Calculated properties

α-cristobalite SiO2(101) with 4.9 single silanols per nm², band of the antisymmetric deformation of CH3 bonded to Hf (mixed with the bend of CH bonded to two C and Hf; 2 modes per cell) at the reacting site after the step O-H* + Hf(MeCp)2Me(OMe) → O-Hf(MeCp)Me(OMe)* + MeCpH, 1.6 nm² cell / r²SCAN+rVV10 (remark: such values missed their lab check in r2SCAN+rVV10; the product may have lower forms) / lowest harmonic frequency in the band: 1414 cm⁻¹ / highest harmonic normal-mode frequency within the band: 1420 cm⁻¹